Simulation summary

| crystal | symmetry | system | functional | result |
|---|---|---|---|---|
| Ag3SeF | R3 | - | SevenNet-0 (machine-learned potential) | Hill-averaged shear modulus GH 7.61 GPa; E_VRH 21.31 GPa; c11 60.80 GPa; c12 47.88 GPa; c13 27.52 GPa; c33 32.56 GPa |
| FrScTe2 | P6_3/mmc | - | LDA | calculated Eg^dir 0.916 eV |
| Sc2SiTe | R-3m | biaxial ε∥ = +2%, (10-10) plane | HSE03+SOC | calculated bandgap 0.00 eV |
| Na3ClBr2 | P-3m1 | at a pressure of 0.5 GPa | DD-RSH-CAM | calculated Eg^dir 7.494 eV |